Calculated properties

Q: What does r2SCAN give for PtNiGe$_{2}$ [Pm, no. 6] (-2.4% biaxial strain parallel to (100))?
A: The longest Ge bond length in the first coordination shell is 2.913 Å and the out-of-plane strain normal to (100) is 2.831 %.

Task: estimate the r²SCAN+rVV10 result for GeSe$_{3}$ [P2$_{1}$/m, no. 11] (+1.6% biaxial strain parallel to (001)).
Answer: longest Ge bond length in the first coordination shell 3.163 Å

Q: What does r2SCAN give for Y$_{6}$Cu$_{6}$InGe$_{2}$ [C2/m, no. 12] (under 15 GPa)?
A: The longest Ge bond length in the first coordination shell is 2.566 Å and the ΔV/V$_{0}$ is -13.19 %.

Task: estimate the PBEsol result for Ge$_{2}$N$_{2}$O [Cmc2$_{1}$, no. 36] (uniaxial strain ε = -1% along [010]).
Answer: longest Ge bond length in the first coordination shell 1.834 Å and average transverse strain 0.128 %

Q: What does r2SCAN give for Ba3Ga2Ge2 [Immm] (-2.4% biaxial strain in the (001) plane)?
A: The longest Ge bond length in the first coordination shell is 2.547 Å and the out-of-plane strain normal to (001) is 1.678 %.

Q: What does HSE06 give for Ag$_{2}$GeS$_{3}$ [Cmc2$_{1}$, no. 36]?
A: The longest Ge bond length in the first coordination shell is 2.343 Å.

Task: estimate the r2SCAN result for ordered Hf$_{0.25}$Zr$_{0.25}$Ti$_{0.5}$NbGe [Amm2, no. 38] (uniaxial strain ε = +2% along [100]).
Answer: longest Ge bond length in the first coordination shell 2.807 Å and average transverse strain -0.332 %

Task: estimate the r2SCAN result for Y$_{2}$Ni$_{2}$CGe$_{2}$ [C2/m, no. 12] (under 4 GPa).
Answer: longest Ge bond length in the first coordination shell 2.408 Å and ΔV/V$_{0}$ -3.167 %

Q: What does r2SCAN give for copper germanium telluride [Imm2, no. 44] (uniaxial strain ε = -0.5% along [001])?
A: The longest Ge bond length in the first coordination shell is 2.710 Å.

Task: estimate the r2SCAN result for RuNi$_{3}$Ge$_{2}$Si$_{2}$ [Amm2, no. 38] (uniaxial strain ε = +1% along [010]).
Answer: longest Ge bond length in the first coordination shell 2.791 Å and average transverse strain -0.401 %

Task: estimate the r²SCAN+D3(BJ) result for germanium(II) sulfide [Imma, no. 74] (under 3 GPa).
Answer: longest Ge bond length in the first coordination shell 2.421 Å and ΔV/V$_{0}$ -9.306 %

Task: estimate the HSE06 result for Ag$_{6}$Ge$_{2}$O$_{7}$ [P2$_{1}$, no. 4] (uniaxial strain ε = -2% along [001]).
Answer: longest Ge bond length in the first coordination shell 1.795 Å and average transverse strain 0.789 %

Q: What does r2SCAN give for Ge$_{2}$Si$_{2}$C [Imm2, no. 44] (under 8 GPa)?
A: The longest Ge bond length in the first coordination shell is 2.329 Å and the ΔV/V$_{0}$ is -6.177 %.

Q: What does r²SCAN+D3(BJ) give for ordered GeSSe$_{0.5}$Te$_{0.5}$ [Pm, no. 6] (+1% biaxial strain parallel to (100))?
A: The longest Ge bond length in the first coordination shell is 2.886 Å and the out-of-plane strain normal to (100) is -0.626 %.

Task: estimate the r2SCAN result for ordered Sn$_{0.5}$Ge$_{0.5}$O$_{2}$ [Cmmm, no. 65] (+1.2% biaxial strain parallel to (100)).
Answer: longest Ge bond length in the first coordination shell 1.964 Å and out-of-plane strain normal to (100) -0.542 %

Task: estimate the HSE06 result for Ge$_{6}$SSe$_{3}$Te$_{2}$ [P3m1, no. 156] (ε$_{biax}$ = +3% in the (0001) plane, all other strains zero) (remark: doubtful: the result may have an error that comes from the set-up or the analysis).
Answer: longest Ge bond length in the first coordination shell 3.202 Å

Q: What does PBEsol give for Ce3Pt4Ge2Si2 [Immm]?
A: The longest Ge bond length in the first coordination shell is 2.464 Å.

Q: What does HSE06 give for GeSi5 [C222] (+1.5% biaxial strain in the (001) plane)?
A: The longest Ge bond length in the first coordination shell is 2.408 Å and the out-of-plane strain normal to (001) is -1.099 %.

Q: What does r2SCAN give for VTiTaGe3 [Imm2]?
A: The longest Ge bond length in the first coordination shell is 2.624 Å.

Q: What does r2SCAN give for PtPdNi$_{2}$SiGe$_{3}$ [Pm, no. 6] (uniaxial strain ε = -2.4% along [001])?
A: The longest Ge bond length in the first coordination shell is 2.789 Å and the average transverse strain is 0.816 %.

Q: What does r2SCAN give for LaPtAlGe [Cmcm, no. 63]?
A: The longest Ge bond length in the first coordination shell is 2.571 Å.

Q: What does r2SCAN give for CaIrO3-type magnesium metagermanate (-2% biaxial strain parallel to (100))?
A: The longest Ge bond length in the first coordination shell is 1.909 Å and the out-of-plane strain normal to (100) is 0.532 %.

Q: What does r2SCAN give for LaCe2Fe3Ge9 [Fmm2]?
A: The longest Ge bond length in the first coordination shell is 2.334 Å.

Task: estimate the r2SCAN result for VCoGe [Pnma] (+2% biaxial strain in the (100) plane).
Answer: longest Ge bond length in the first coordination shell 2.619 Å and out-of-plane strain normal to (100) -1.859 %